| Crystal | Symmetry | System | Functional | Remark | Result |
|---|---|---|---|---|---|
| Ni13CoIr2 | No. 123 | - | optB86b-vdW+SOC | - | magnetic moment 0.5 μB per atom |
| SrCaHf2O6 | No. 123 | - | MACE-MPA-0 (machine-learned potential) | - | elastic constant C44 66.03 GPa; Poisson's ratio (Hill average) 0.274; longitudinal speed of sound in a polycrystal 6.444 km/s; transverse speed of sound in a polycrystal 3.596 km/s; elastic Debye temperature 494.6 K |
| Hf3SSe3Te2 | Cm | -0.8% biaxial strain in the (100) plane | r2SCAN+D3(BJ) | - | volume 27 Å³ per atom |
| WSnSe4 | No. 8 | - | r2SCAN+rVV10 | - | volume 24 Å³ per atom |
| Pd5Cu3 | No. 107 | - | PET-MAD-S 1.6 (machine-learned potential) | - | bulk modulus 158 GPa |
| C14H4S12 | No. 2 | pressurized to 2 GPa | PBEsol+D3(BJ) | - | computed band gap 0.9 eV |
| AgBiF4 | No. 31 | - | DFT (LDA) | - | volume 13 Å³ per atom |
| YCr2AlO6 | No. 146 | R3-type order, 12% pairs of dissimilar atoms | DFT-HSE06 | not the ground state | computed band gap 4.2 eV |
| Ti6IrCo | No. 139 | - | GAM | - | computed band gap 0.0 eV |
| MgSiO3 | No. 14 | biaxially strained by +2% in the (100) plane | EV93 | - | electron effective mass 0.45 electron masses |
| Cu3NiSe2S2 | No. 35 | - | DFT-PBEsol | - | volume 18 Å³ per atom |
| ZrICl | P-1 | - | r2SCAN+D3(BJ) | - | formation energy -1.6 eV per atom |